{"compound": "ZrTi4N5", "space_group": "C2/m", "system": "neutral Zr-on-Ti antisite (site 1 of 2), 30-atom cell", "method": "PBEsol", "density of states within about 0.4 eV of the Fermi level [states/eV per atom]": 0.396}
{"compound": "MoNbTe4", "space_group": "P-6m2", "method": "r²SCAN", "density of states within about 0.4 eV of the Fermi level [states/eV per atom]": 0.441}